| Formula | Case | Theory | Remark | Length of the shortest bond from tin to surface ruthenium [angstrom] | Maximum bond length r_max(Sn–Ru_surf) [angstrom] | Vertical position with respect to the top non-H surface atom prior to adsorption [angstrom] |
|---|---|---|---|---|---|---|
| bare Ru(0001) surface | Sn atom (bonded to 3 Ru of the surface) of reacted SnCl4 (split into Sn (on Ru) and 4 × Cl (on Ru)), adsorption density 0.99 nm⁻² | r²SCAN+rVV10 | other products may be lower | 2.64 | 3.14 | 2.2 |